DFT-PBE run on ordered Ni2Si0.5Ge0.5O4 (space group #216), (001) plane strained biaxially by -4.5% (remark: doubtful) finished: me* = 0.98 m_0